LAK on r2SCAN geometries predicts that an O atom (bonded to 3 In at 2.08 to 2.17 Å) in low-density non-crystalline InGaZnO4 (mass density 4.75 g/cm³) (melt-quench model no. 5, without defects) (remark: such values missed their lab check; a learned potential made the glass) has a ¹⁷O quadrupole coupling constant (C_Q) of 3.44 MHz.